Calculated properties

LDA run on cubic tantalum dioxide (Pa-3) finished: bulk modulus = 304 GPa
PET-OMat-S+D3(BJ) (machine-learned potential) run on Al2SeS (P-6m2) finished: bulk modulus = 32 GPa
PET-OMat-S (machine-learned potential) run on trigonal Zr2MoN3 (P-3m1) finished: bulk modulus = 250 GPa
MACE-MPA-0 (machine-learned potential) run on monoclinic PdPt2NiSi4 (Pm) finished: bulk modulus = 171 GPa